When the (010) Ca2CrNbO6 surface (P21/c) (t_film = 8.2 Å) is calculated with r2SCAN (remark: not the ground state), the ionization energy is 4.75 eV. When the (010) surface of Ag2Cr2SnS6 (C2/m) (10.7 Å film) is calculated with HSE06, the ionization energy is 6.28 eV. We ran r2SCAN on the (010) Rb4Au2O surface (C2/m) (t_film = 4.3 Å) and found that its ionization energy is 2.33 eV. When the (001) Sr2SiF8 surface (C2/m) (t_film = 4.4 Å) is calculated with vdW-DF3-opt2, the ionization energy is 8.21 eV.